Calculated properties

PBE predicts that rock-salt lutetium monosulfide (Fm-3m) has a bulk modulus of 103 GPa.
SevenNet-0 (machine-learned potential) gives MgHf2O5 (Cmcm) (-0.5% biaxial strain in the (010) plane) a volume of 13.4 Å³/atom.